First-principles data

rev-vdW-DF2 predicts that Pt in place of one Cu atom 5.4 Å below the Cu(100) surface has a height of Pt above the clean surface's top atoms of -5.33 Å, a displacement of Pt from the lattice site of 0.03 Å, a distance from Pt to the nearest Cu of 2.58 Å, a Bader charge of Pt of -0.64 e and a largest displacement of a host atom of 0.08 Å.